[scalar-relativistic MP2] isolated system of one neutral silicon atom and one neutral rhodium atom, energies in the center-of-mass system, collision at zero impact parameter, lowest state found (remark: not checked against measurements): distance of closest approach at 1 eV = 1.536 Å, distance of closest approach at 3 eV = 1.491 Å, distance of closest approach at 10 eV = 1.380 Å, distance of closest approach at 30 eV = 1.214 Å, distance of closest approach at 100 eV = 0.991 Å, distance of closest approach at 300 eV = 0.764 Å
[scalar-relativistic MP2] an isolated pair of neutral Cd and Cs atoms, lowest electronic state found, head-on collision, by centre-of-mass energy (remark: not checked against measurements): distance of closest approach at 1 eV = 2.834 Å, distance of closest approach at 3 eV = 2.401 Å, distance of closest approach at 10 eV = 1.943 Å, distance of closest approach at 30 eV = 1.593 Å, distance of closest approach at 100 eV = 1.262 Å, distance of closest approach at 300 eV = 1.003 Å
[scalar-relativistic ωB97M-V] isolated system of one neutral sodium atom and one neutral sulfur atom, energies in the center-of-mass system, collision at zero impact parameter, lowest state found (remark: not checked against measurements): distance of closest approach at 1 eV = 1.733 Å, distance of closest approach at 3 eV = 1.616 Å, distance of closest approach at 10 eV = 1.381 Å, distance of closest approach at 30 eV = 1.084 Å, distance of closest approach at 100 eV = 0.798 Å, distance of closest approach at 300 eV = 0.590 Å
[scalar-relativistic LDA] isolated system of one neutral hydrogen atom and one neutral osmium atom, energies in the center-of-mass system, collision at zero impact parameter, lowest state found (remark: not checked against measurements; lacks spin-orbit coupling, which matters here): distance of closest approach at 1 eV = 1.113 Å, distance of closest approach at 3 eV = 1.053 Å, distance of closest approach at 10 eV = 0.923 Å, distance of closest approach at 30 eV = 0.750 Å, distance of closest approach at 100 eV = 0.544 Å